Calculated properties

With r²SCAN, we obtain for the (010) facet of Hf1 N5 Sc4 (space group Immm) (thickness t = 8.9 Å) a mean distance to the nearest neighbour of 2.183 Å, a distance between the film's outermost nuclei of 6.722 Å and a shortest distance between two atoms of 2.086 Å. With r²SCAN, we obtain for the (001) facet of B19 MoRh (space group Pmma) (thickness t = 9.6 Å) a mean distance to the nearest neighbour of 2.686 Å, a distance between the film's outermost nuclei of 7.808 Å and a shortest distance between two atoms of 2.679 Å. Calculations on the (11$\bar{2}$0) facet of Pt2 Rh1 Ru5 (space group P3m1) (thickness t = 6.8 Å) with r²SCAN yield a mean distance to the nearest neighbour of 2.558 Å, a distance between the film's outermost nuclei of 5.315 Å and a shortest distance between two atoms of 2.453 Å. Calculations on the (100) facet of Ac1 B1 Li2 S4 (space group I$\bar{4}$2m) (thickness t = 6.3 Å) with HSE06 yield a mean distance to the nearest neighbour of 2.162 Å, a distance between the film's outermost nuclei of 5.751 Å and a shortest distance between two atoms of 1.915 Å. With PBEsol, we obtain for a film, in (010) orientation, of ordered Sr$_{0.5}$Ca$_{0.5}$Ga (film thickness ~8 Å, plane indexed on the ordered lattice, Ba replacing the outermost Ca atoms) a mean distance to the nearest neighbour of 2.882 Å, a height between the outermost atoms of 7.062 Å and a distance from a replaced site to the nearest atom of the rest of the film of 3.285 Å. Calculations on the (010) facet of Ag2 F4 Pd1 (space group P2$_{1}$/c) (thickness t = 8.7 Å) with PBEsol yield a mean distance to the nearest neighbour of 2.062 Å, a distance between the film's outermost nuclei of 8.062 Å and a shortest distance between two atoms of 1.961 Å. Calculations on the (101) facet of Ag9 Cu1 (space group P4/m) (thickness t = 10.1 Å) with r²SCAN yield a mean distance to the nearest neighbour of 2.767 Å, a distance between the film's outermost nuclei of 9.302 Å and a shortest distance between two atoms of 2.707 Å. With PBEsol, we obtain for the (0001) facet of hexagonal samarium oxide (space group P$\bar{3}$m1) (thickness t = 5.8 Å) a mean distance to the nearest neighbour of 2.315 Å, a distance between the film's outermost nuclei of 4.040 Å and a shortest distance between two atoms of 2.251 Å.